Simulation summary

formula  space group  method  result
Nb2Mo3Ni7P11S2  P3m1  r2SCAN  density 6.10 g/cm³; energy above competing phases 25 meV/atom; cohesive energy 4.90 eV/atom; states at Fermi level 0.35 per eV per atom
PtAl7F24  C2/m  r2SCAN0  density 3.74 g/cm³